Simulation summary

formula, space group, case, functional, calculated energy band gap [eV]
Hf1 Mo1 Ta1 W1, "F-43m, cubic", -, HISS, 0.0
Ge3 P4, "P-43m, cubic", -, evGW0@r2SCAN, 0.8
Li2 Na2 O4 Sn1, "C2/m, monoclinic", -, PBEsol+D3(BJ), 2.2
C2 Si1 Ti1, "P-4m2, tetragonal", pressurized to 6 GPa, r2SCANh, 1.5
Rh1 Si1 Ti1, "P63/mmc, hexagonal", -, HSE06 hybrid DFT, 0.0
Cl2 F1 Y1, "C2/c, monoclinic", -, HSE06 hybrid DFT, 6.2
O1 Sc6 Sn2, "Fm-3m, cubic", -, HSEsol, 0.0
Br4 Cs1 Rb1, "C2/m, monoclinic", -, Hartree-Fock, 9.1
LaCu2Ge2, I4/mmm, -, optB88-vdW, 0.0
Al3 In1 N6 Sc2, "P-3m1, trigonal", -0.8% isotropic strain within the (0001) plane, r2SCAN meta-GGA, 1.6
Mo1 O6 Ra2 Y1, "Fm-3m, cubic", -, GAM, 0.0
Cd2HfO4, C2/m, -, DD-RSH-CAM, 4.3